DFT results

compound	symmetry	functional	remark	formation energy [eV/atom]
NbGaN2	P3m1, no. 156	RPA@r²SCAN	doubtful: it includes the strain energy of another functional's geometry	-0.43
Pb3S2Te	P-3m1, no. 164	TM	doubtful: it includes the strain energy of another functional's geometry	-0.51
RaB2H6	R3m	r²SCAN+SOC	-	-0.42
KScO2	P6_3/mmc, no. 194	DFT-HSE06	doubtful: it includes the strain energy of another functional's geometry	-2.88
Nb2CSb MAX phase	-	OFR2	-	-0.51
ordered Zn0.5Cd0.5S0.25Se0.5Te0.25	Amm2, no. 38	DFT-HSE06	-	-0.72
ordered Cs0.5RbK0.5AuBi	Pm, no. 6	DFT-r2SCAN	-	-0.53
GeSn4SeTe4	I4mm	optB88-vdW	-	-0.29